Calculated properties

SrRh6Sn3As (space group P-6m2), +4.5% shear strain between [11-20] and [1-100] by r2SCAN -> density of states within about 0.4 eV of the Fermi energy 0.427 states/eV per atom, elastic strain energy 6.901 meV/atom, shear stress component 2.761 GPa
tetragonal Ru4IrCoSi2 (space group #115) by HSE06 -> density of states within about 0.2 eV of the Fermi energy 0.397 states/eV per atom, spin polarization ratio near the Fermi energy 0.74 %, maximum spin magnetic moment on a single atom 1.978 μB
orthorhombic Ta3SiC (space group #63) by optB88-vdW (remark: doubtful: it includes the strain energy of another functional's geometry) -> enthalpy of formation -0.61 eV atom⁻¹
tetragonal Ca7Bi3O2 (space group #139) by vdW-DF-C09 -> volume 24.4 Å^3/atom
GaNbF8 (space group Cmmm) by PBEsol -> crystal density 3.997 g/cm^3, average nearest-neighbor distance ⟨dNN⟩ 1.850 angstrom, unit-cell edge length a 5.704 angstrom, unit-cell parameter b 8.100 angstrom, c 5.658 angstrom, average of the 6 shortest interatomic distances from the Ga site 1.970 angstrom
MgLa4Ag2Zn (space group R-3m), +1% uniaxial strain along [0001] by r2SCAN -> density of states within about 0.2 eV of the Fermi energy 1.042 states/eV per atom, elastic strain energy 0.544 meV/atom, uniaxial tensile stress (negative in compression) 0.632 GPa
C10H2CuF12O4 (space group P-1), at 2 GPa by r²SCAN+D3(BJ)-ATM -> maximum spin magnetic moment on a single atom 0.660 μB
tetragonal Zn2Sn2Se3Te (space group #99) by HSE06 -> theoretical electronic band gap 0.00 eV